Compound  System  Theory  Remark  Vertical level above valence band of orthorhombic Hf0.5Zr0.5O2 (charge 0 to -1) [eV]  Reorganization energy in the final charge state, q = 0 → -1 [eV]  Vertical level above valence band of orthorhombic Hf0.5Zr0.5O2 (charge -1 to 0) [eV]  Reorganization energy in the final charge state, q = -1 → 0 [eV]  Configuration-coordinate difference ΔQ between the 0 and -1 charge states [amu^½ Å]
an O vacancy near the interface of orthorhombic Hf0.5Zr0.5O2(100) on amorphous SiO2  4.5 Å into the orthorhombic Hf0.5Zr0.5O2 from interface 2, at a site bonded to 1 Hf + 2 Zr  hybrid DFT (HSE06)  one site in one model; a metastable level; this method missed its lab check  5.78  0.68  4.25  0.86  3.2